- Hf(OtBu)4 adsorbed on β-Si3N4(0001) with 6.0 NH2 and 6.0 NH per nm², molecular adsorbate, areal density 0.67 nm⁻²: r2SCAN+rVV10 E_def,surf 0.03 eV, adsorbate distortion energy 0.10 eV, interaction energy of the strained adsorbate and surface in the distortion/interaction analysis -1.06 eV, nonlocal correlation contribution to the adsorption energy (dispersion) -0.81 eV